{"compound": "aqueous conversion of [SnF(H2O)5]³⁺ (octahedral, singlet) to [SnF(H2O)6]³⁺ (capped trigonal prismatic, singlet)", "system": "balanced by liquid water", "method": "ωB97M-V/SMD//B3LYP-D4 with 12 explicit outer waters and a learned potential's vibrations", "remark": "not checked against measurements; unsure by about 10 kJ/mol", "ΔG⦵ at 25 °C [kJ mol⁻¹]": 32.0}
{"compound": "aqueous conversion of [Pb(HO2)(H2O)4]⁺ (roughly square pyramidal, singlet, ligand bound by 1 O, protonated at O) to [Pb(HO2)(H2O)2]⁺ (trigonal pyramidal, singlet, ligand bound by 1 O, protonated at O)", "system": "balanced by liquid water; ligand, in any protonation state: peroxide", "method": "ωB97M-V/SMD//B3LYP-D4 with no outer waters", "remark": "not checked against measurements", "ΔG⦵ at 25 °C [kJ mol⁻¹]": -11.5}
{"compound": "the aqueous conversion of [SnCl2(OH)]⁻ (trigonal pyramidal, singlet) to [SnCl2(OH)(H2O)]⁻ (seesaw, singlet)", "system": "balanced by liquid water", "method": "ωB97M-V/SMD//B3LYP-D4 with no outer waters", "remark": "not checked against measurements", "ΔG⦵ at 25 °C [kJ mol⁻¹]": 33.4}
{"compound": "aqueous conversion of [Pb(C2H4NO2)(H2O)3]⁺ (roughly square pyramidal, singlet, ligand bound by 1 amine N and 1 carboxyl O) to [Pb(C2H4NO2)(H2O)]⁺ (trigonal pyramidal, singlet, ligand bound by 1 amine N and 1 carboxyl O)", "system": "balanced by liquid water; ligand, in any protonation state: glycinate", "method": "PBE0-D3(BJ)/SMD//B3LYP-D4 with no outer waters", "remark": "not checked against measurements", "ΔG⦵ at 25 °C [kJ mol⁻¹]": -10.0}
{"compound": "aqueous conversion of [Mn(NH3)(H2O)6]²⁺ (pentagonal bipyramidal, sextet) to [Mn(NH3)(H2O)5]²⁺ (octahedral, sextet)", "system": "balanced by liquid water", "method": "r2SCAN-D4/SMD//B3LYP-D4 with no outer waters", "remark": "not checked against measurements", "ΔG⦵ at 25 °C [kJ mol⁻¹]": -20.1}
{"compound": "the aqueous conversion of [Cu(C5H7O2)(OH)]⁻ (T-shaped, singlet, ligand bound by 2 carbonyl O) to [Cu(C5H7O2)(OH)]⁻ (linear, singlet, ligand bound by 1 C)", "system": "ligand, in any protonation state: acetylacetonate", "method": "ωB97M-V/SMD//B3LYP-D4 with 12 explicit outer waters and a learned potential's vibrations", "remark": "not checked against measurements; unsure by about 10 kJ/mol", "ΔG⦵ at 25 °C [kJ mol⁻¹]": 20.0}
{"compound": "aqueous conversion of [TiOCl2(OH)(H2O)2]⁻ (distorted octahedral, singlet) to [TiOCl2(OH)]⁻ (tetrahedral, singlet)", "system": "balanced by liquid water", "method": "r2SCAN-D4/SMD//B3LYP-D4 with no outer waters", "remark": "not checked against measurements", "ΔG⦵ at 25 °C [kJ mol⁻¹]": -10.4}
{"compound": "aqueous conversion of [TiF5(H2O)]²⁻ (octahedral, doublet) to [TiF5]²⁻ (trigonal bipyramidal, doublet)", "system": "balanced by liquid water", "method": "ωB97M-V/SMD//B3LYP-D4 with no outer waters", "remark": "not checked against measurements", "ΔG⦵ at 25 °C [kJ mol⁻¹]": 7.8}